DFT results

| Compound | Theory | Remark | Distance to the nearest Ta atom (at its lowest site) [Å] | Height above the clean surface's outermost atom (at its lowest site) [Å] | Bader charge (at its lowest site) [e] | Magnitude of its Hirshfeld spin moment (at its lowest site) [μB] |
|---|---|---|---|---|---|---|
| single adatom of Mo on Ta(110) with one quarter of its top-layer sites taken by Mg | r2SCAN+rVV10 | the adatom is metastable, as it's lower once it enters or rearranges the surface; the added element's arrangement is assumed | 2.50 | 1.14 | -0.78 | 0.00 |